| Formula | Case | Functional | Clamped-ion term e33^(0) [C m⁻²] | e33^int [C m⁻²] | C33 at fixed internal atomic coordinates [GPa] |
|---|---|---|---|---|---|
| polar Pca2₁ phase of ZrO2 with 3.12 cat.% Sn | fully relaxed (zero stress), one Zr31SnO64 SQS realization, single ferroelectric domain, Voigt axes 1 ∥ long lattice vector and 3 ∥ P counted from fluorite | r2SCAN+rVV10 | 0.65 | -2.48 | 423 |